Calculated properties

Compound & System & Theory & Remark & Segregation energy from the same sort of site in bulk CuAl2 (negative if bound) (most stable site) [eV] \\
\hline
Zn substituted for Al at the (211) twin boundary of the θ phase CuAl$_2$ & 1.36 solute atoms per nm² & r2SCAN & not checked against measurements; may include another fault beside the boundary & -0.23 \\